Crystal & Symmetry & Case & Theory & Remark & Result \\
\hline
Al1 As1 Ga2 N2 & P3m1, trigonal & - & DFT (PBE) & - & DOS near EF (about ±0.4 eV) 0.146 states/eV per atom \\
Ta12S12AsSe11 & P31m & - & DFT-LDA & doubtful & DOS near EF (about ±0.4 eV) 0.666 states/eV per atom \\
Mo1 Nb1 S2 Se2 & P-6m2, hexagonal & Sb at the Nb position, 1 in 4 & PBE+D3(BJ) & doubtful & DOS near EF (about ±0.4 eV) 0.271 states/eV per atom \\
Mo1 N2 Nb1 & P-6m2, hexagonal & neutral Nb antisite on the Mo site, 36-atom cell & WC & - & DOS near EF (about ±0.4 eV) 0.421 states/eV per atom \\
Mo1 N3 Ta2 & R32, rhombohedral & - & DFT (PBEsol) & - & DOS near EF (about ±0.4 eV) 0.338 states/eV per atom; GH 216.4 GPa; E_VRH 542.6 GPa; largest normal-mode wavenumber at the simulation cell's Brillouin-zone center 575.0 cm-1; MoN–TaN mixing energy (P-6m2 endmembers as reference) -2.395 meV per atom; VRH Poisson's ratio 0.253 \\
LiCo3Fe3Si3Ge & R3m & - & rSCAN & - & DOS near EF (about ±0.4 eV) 0.586 states/eV per atom; spin polarization near EF -38.20 %; largest local magnetic moment (spin contribution) 2.306 Bohr magnetons \\
tetragonal BaFe2As2 & I4/mmm & - & vdW-DF-cx & - & DOS near EF (about ±0.4 eV) 0.806 states/eV per atom \\
ordered Ta1.5Nb1.5W & Pmmm, orthorhombic & - & SCAN & - & DOS near EF (about ±0.4 eV) 1.075 states/eV per atom \\
MnB2 & P6/mmm & neutral B vacancy, 24-atom cell & DFT (PBEsol) & - & DOS near EF (about ±0.4 eV) 0.341 states/eV per atom; M_tot per cell 0.001 Bohr magnetons; largest local magnetic moment (spin contribution) 2.057 Bohr magnetons \\
Fe2P-type Pt2Ge & - & - & DFT-LDA & - & DOS near EF (about ±0.4 eV) 0.235 states/eV per atom \\
Al2 B9 Ge1 Sb12 & Cm, monoclinic & far pair & PBE+D3(BJ) & - & DOS near EF (about ±0.4 eV) 0.163 states/eV per atom \\
Br1 P1 V1 & P6_3mc, hexagonal & Cl at the Br position, 1 in 8 & PBE+D3(BJ) & doubtful & DOS near EF (about ±0.4 eV) 0.656 states/eV per atom; spin polarization near EF -6.89 % \\
Pd3 Pt1 Sr2 & R-3m, rhombohedral & - & DFT (PBEsol) & - & DOS near EF (about ±0.4 eV) 0.493 states/eV per atom; SrPt2–SrPd2 mixing energy (Fd-3m endmembers as reference) -4.694 meV per atom \\
NbVS2Se2 & - & sheet & DFT (PBE) & - & DOS near EF (about ±0.4 eV) 0.570 states/eV per atom; spin polarization near EF 25.64 %; largest local magnetic moment (spin contribution) 1.112 Bohr magnetons \\
CdSiCTe & P3m1 & Ga substituting for Si, 1 in 9 & PBE+D3(BJ) & - & DOS near EF (about ±0.4 eV) 0.231 states/eV per atom \\
Mo1 S2 Se2 Ta1 & P3m1, trigonal & neutral Mo vacancy, 24-atom cell & r2SCAN+rVV10 & - & DOS near EF (about ±0.4 eV) 0.625 states/eV per atom \\
Hf1 O8 Ti2 V1 & P-1, triclinic & - & DFT (PBEsol) & doubtful & DOS near EF (about ±0.4 eV) 0.281 states/eV per atom; spin polarization near EF 92.61 % \\
In4 Te3 & R-3m, rhombohedral & As at the In position (next to 6 Te), 1 in 16 & r2SCAN meta-GGA & - & DOS near EF (about ±0.4 eV) 0.375 states/eV per atom \\
Mo1 S2 Se2 V1 & P3m1, trigonal & P at the Se position (next to 3 Mo), 1 in 8 & PBE+D3(BJ) & - & DOS near EF (about ±0.4 eV) 0.422 states/eV per atom; spin polarization near EF -18.43 %; M_tot per cell 3.285 Bohr magnetons; largest local magnetic moment (spin contribution) 0.777 Bohr magnetons \\
C1 Ge1 Si4 & P3m1, trigonal & neutral Si antisite on the C site, 24-atom cell & DFT (PBE) & - & DOS near EF (about ±0.4 eV) 0.102 states/eV per atom \\
Sm-type Li & - & - & vdW-DF-cx & - & DOS near EF (about ±0.4 eV) 0.471 states/eV per atom \\
Al2 C3 Hf5 & R-3m, rhombohedral & - & r2SCAN meta-GGA & - & DOS near EF (about ±0.4 eV) 0.260 states/eV per atom \\
ordered Si0.5Ge0.25Sn0.25 & R3m, rhombohedral & neutral Sn interstitial, 52-atom cell & DFT (PBE) & - & DOS near EF (about ±0.4 eV) 0.137 states/eV per atom \\
AgAuPb8 & C222 & - & MS2 & - & DOS near EF (about ±0.4 eV) 0.465 states/eV per atom \\